First-principles data

Na4I3Br (Pm-3m) by DD-RSH-CAM with spin-orbit coupling -> calculated band gap 6.08 eV